Simulation summary

compound & symmetry & system & functional & remark & result & lab value \\
\hline
C$_{6}$H$_{4}$ClNO$_{2}$ & P1 & at a pressure of 1 GPa & HSE06+D3(BJ) & - & calculated band gap 4.22 eV & - \\
AuAsO$_{4}$ & C2/c & - & PET-OMAD-S (machine-learned potential) & doubtful: it relaxed to a cell whose proportions differ from the given one's by over 8% & G$_{H}$ 12.37 GPa; polycrystalline Young's modulus (Hill) 32.04 GPa; Poisson's ratio (Voigt–Reuss–Hill average) 0.295; longitudinal sound velocity v$_{l}$ (polycrystalline) 2.704 km/s; transverse acoustic velocity v$_{T}$ in polycrystalline form 1.457 km/s; Debye temperature Θ$_{D}$ from the average sound velocity 192.3 K & - \\
HfNbCr$_{4}$ & F$\bar{4}$3m & (110) in-plane biaxial strain of +3%, no out-of-plane cell relaxation & r2SCAN meta-GGA & - & nearest-neighbor distance averaged over all atoms 2.633 angstrom; distance from hafnium to the closest atom in its first coordination shell 2.919 angstrom; first-shell Hf bond distance (max.) 3.107 angstrom & - \\
InAlPSb & Pm & - & r2SCAN meta-GGA & - & mean atomic volume 27.3 Å3/atom & - \\
TaRu2RhAl2 & P4mm & - & r2SCAN meta-GGA & - & N(E) within ~0.2 eV of E$_{F}$ 0.412 states/eV per atom; polarization-averaged intraband plasma energy 2.994 eV; ab-plane unscreened plasma frequency 3.404 eV; Drude plasma energy ħω_p along the c axis 1.928 eV; orientationally averaged ρλ figure of merit 21.27 10⁻¹⁶ Ω m²; basal-plane resistivity scaling figure of merit (ρ$_{0λ}$) 15.40 10⁻¹⁶ Ω m² & - \\
ZnNbPt$_{2}$ & P4/mmm & - & HSE06 hybrid DFT & - & mean atomic volume 15.1 Å3/atom & - \\
NaSnIrH$_{6}$ & P3m1 & - & DFT (PBEsol) & - & stiffness matrix element C13 10.67 GPa; stiffness matrix element C33 22.75 GPa; stiffness matrix element C44 1.15 GPa; Poisson's ratio (Voigt–Reuss–Hill average) 0.410 & - \\
Rb$_{2}$VBr$_{4}$I$_{2}$ & C2/m & - & PBEsol+SOC & - & net magnetization 0.12 μ_B/atom & - \\
In$_{4}$GaP$_{4}$Sb & Imm2 & at a pressure of 1.5 GPa & HSE06 hybrid DFT & - & calculated band gap 0.89 eV & - \\
InAl3P4 & R3m & - & r2SCAN meta-GGA & without LO-TO splitting & highest-frequency Γ mode without LO–TO splitting 466 1/cm & - \\
SnPbScI$_{7}$ & Cm & - & PET-OMAD-S (machine-learned potential) & - & bulk modulus B 12 GPa & - \\
C & Fd$\bar{3}$m & [110], [001] shear strain component = +3% & r2SCAN meta-GGA & without LO-TO splitting & highest-frequency Γ mode without LO–TO splitting 1363 1/cm & unstrained C (diamond, Fd-3m): highest zone-centre phonon = 1332 cm⁻¹ (single crystal, Raman) \\
NaLuP$_{2}$O$_{6}$ & R3 & - & DFT (PBEsol) & - & static dielectric constant ε$_{0}$ 11.1 & - \\
MgZn3S2Se2 & R3m & - & HSE06 hybrid DFT & - & heat of formation -0.81 eV per atom & - \\
MnCoSi$_{2}$ & P4/mmm & - & DFT-LDA & - & calculated band gap 0.00 eV & - \\
PbSi5C2 & Amm2 & - & HSE06 hybrid DFT & - & calculated band gap 0.00 eV & - \\